Task: estimate the r2SCAN on r2SCAN+rVV10 geometries result for a substrate-free HfO2 film with a thickness of 4 cation layers, cut parallel to the (001) plane of the polar Pca21 crystal (polar axis along c, 1×2 cell, 1 O²⁻ moved from the negative to the positive face per 52 Å² cell, face polarity as cut) (remark: not checked against measurements; the film left that phase as it relaxed, and what it became depends on the search; rough, as the bare film leaves this phase).
Answer: surface charge-pair formation energy E_f with respect to the clean film (per pair, negative when favoured) 0.599 eV

Q: What does LDA on r2SCAN+rVV10 geometries give for a freestanding ZrO2 membrane with (110) faces and 8 cation layers, derived from the cubic Fm-3m polymorph (H2O adsorbed on both faces, 3 per 36 Å² on each) (remark: the same calculation in r2SCAN+rVV10 missed its lab check; the film left that phase as it relaxed, and what it became depends on the search; rough, as the bare film leaves this phase)?
A: The binding energy per adsorbed H2O relative to the pristine film (negative for favorable binding) is -1.602 eV.